Computed values

At the r2SCAN+U shifted to the HSE06 gap level, tetragonal FeSbO4 (I-4m2, no. 119) shows a direct optical absorption onset E_onset at 1 μm⁻¹ of 4.27 eV, a computed offset of the absorption onset above the band gap of 0.23 eV, a direct optical absorption onset E_onset at 10 μm⁻¹ of 4.32 eV, a direct optical absorption coefficient α at λ = 589 nm of 0.00 per μm and a theoretical maximum power conversion efficiency of a 0.5 μm thick solar cell from direct absorption of 0.0 %.
At the r2SCAN+U shifted to the HSE06 gap level, triclinic Sr12Ti8O27 (P-1, no. 2) shows an index of refraction at 20° to the b-axis for a wavelength of 589 nm of 1.48, a RI at 589 nm (vibration direction 46° from a) of 1.64 and an index of refraction at 589 nm for light polarized perpendicular to the ab-plane of 2.18.
According to r2SCAN+rVV10, hexagonal KV3Sb5 (P6/mmm, no. 191) (remark: metallic, and in good metals electrons carry most of the heat) has a Pugh's ratio B/G of 2.66, a speed of longitudinal sound waves of 3.14 km/s, a transverse sound velocity of 1.57 km/s, a Debye-averaged speed of sound of 1.76 km/s, a Debye temperature θD of 178 K and a κph,min of 0.40 W/m·K.
At the r2SCAN meta-GGA level, tetragonal CaSn2Ge (P4/mmm, no. 123) shows a L* of 93, a redness (a*) of -1, a b* coordinate in CIELAB colour space of 1 and a C* (CIELAB color) of 1.